Calculated properties

| compound | space group | case | functional | remark | result | expt. |
|---|---|---|---|---|---|---|
| NbW3S4Se4 | Pm, monoclinic | - | GFN1-xTB (tight binding) | without LO-TO splitting | highest-frequency Γ mode without LO–TO splitting 399 cm-1 | - |
| InGaS3 | C2/m, monoclinic | -2% biaxial strain in the (100) plane | PET-OMat-S (machine-learned potential) | - | average volume per atom 23.3 A^3/atom | - |
| ReSSe | P-3m1, trigonal | -2% biaxial strain in the (0001) plane | PBE+D3(BJ) | - | average volume per atom 17.6 A^3/atom | - |
| MnFeNi | I4mm | +2.25% uniaxial strain along [001] | PET-OMat-S (machine-learned potential) | not the ground state | average volume per atom 11.4 A^3/atom | - |
| Pb3HfTi2O9 | Pmm2, orthorhombic | - | SevenNet-l3i5 (machine-learned potential) | - | average volume per atom 13.9 A^3/atom | - |
| AgInSn | I4mm, tetragonal | - | PBEsol | - | ΔE_f 0.01 eV per atom | - |
| P2S3 | Pnma | on the lattice of P2Se3 | PBE+D3(BJ) | - | calculated E_g^dir 0.663 eV | - |
| CuSe | F-43m, cubic | on the lattice of CuS | PBEsol | - | electronic density of states near the Fermi level (within about 0.2 eV) 0.621 states/eV per atom; mean carrier speed at the Fermi energy 6.584 10⁵ m/s; elastic stiffness c11 152.1 GPa; elastic stiffness c12 166.6 GPa; elastic stiffness c44 -5.42 GPa | - |
| Si7C6Ge | R3m, rhombohedral | at 8 GPa | GFN1-xTB (tight binding) | - | calculated energy gap 0.00 eV | - |
| Heusler MnCo2Sb | Fm-3m | - | LAK | doubtful | electronic density of states near the Fermi level (within about 0.2 eV) 0.181 states/eV per atom; DOS spin polarization near E_F 99.43 % | - |
| In2Ga4AlAs7 | Imm2, orthorhombic | - | PBE | doubtful: the gap is so narrow that the bands may be inverted | electron effective mass 0.02 mₑ | - |
| Li2CuSb | F-43m, cubic | +2% biaxial strain in the (001) plane, other dimensions held | HSE06 | - | calculated energy gap 0.93 eV | - |
| TaSbSe5 | I4mm, tetragonal | - | PBE | - | D_calc 3.524 g/cm³; average nearest-neighbor distance ⟨d_NN⟩ 2.510 Å; lattice constant a 6.609 Å; length of lattice vector c 15.05 Å; ⟨d⟩ from the Se site to its 2 NNs 2.662 Å | - |
| BiAl3O6 | Cm | - | SevenNet-l3i5 (machine-learned potential) | - | average volume per atom 12.2 A^3/atom | - |
| Ni4AgCuSn2 | Pm, monoclinic | +4.5% shear strain between [001] and [010] | PBEsol | - | average nearest-neighbor distance ⟨d_NN⟩ 2.561 Å; d_min(Sn–first shell) 2.578 Å; maximum distance from Sn to its first-shell neighbors 2.820 Å | - |
| In4As3Sb | Amm2, orthorhombic | -1.5% biaxial strain in the (001) plane | PBEsol | - | average volume per atom 29.4 A^3/atom | - |
| Rb2MgZnF6 | P4/mmm, tetragonal | +1.5% biaxial strain in the (001) plane, other dimensions held | PBEsol | doubtful | hole effective mass m_h* harmonically averaged over directions 1.206 mₑ | - |
| Pd6GaAl | P4/mmm | at 1.5 GPa | PW91 | - | electronic density of states near the Fermi level (within about 0.2 eV) 0.794 states/eV per atom | - |
| zinc-blende InP | F-43m | -1.5% biaxial strain in the (001) plane | PBE | - | D_calc 4.655 g/cm³; average nearest-neighbor distance ⟨d_NN⟩ 2.566 Å; d_min(P–first shell) 2.566 Å; maximum distance from P to its first-shell neighbors 2.566 Å; relative change in the (001) interplanar spacing 1.566 % | unstrained InP (cubic, F-43m): density = 4.81 g/cm³ (300 K) |
| Y2Ni3Si5 | Ibam, orthorhombic | - | PBE | - | maximum local spin moment 0.000 μ_B | - |
| CdO | P42/mnm | - | PBE | - | elastic stiffness c44 15.68 GPa | - |
| PtNi3AuZn3 | P-4m2, tetragonal | -1.6% biaxial strain in the (100) plane | PBE | - | average volume per atom 13.2 A^3/atom | - |
| HfZrO4 | Cmmm, orthorhombic | - | GW (G₀W₀@PBE) | - | calculated energy gap 5.29 eV | - |
| AgZn2GaO4 | P2/m | - | PBE+D3 | - | hole effective mass m_h* harmonically averaged over directions 0.679 mₑ | - |